Simulation summary

At the GLLB-SC level, Mo2W2S2Te5Se [Cm, monoclinic] (+3% biaxial strain in (001), no Poisson relaxation) shows a calculated band gap E_g of 0.93 eV.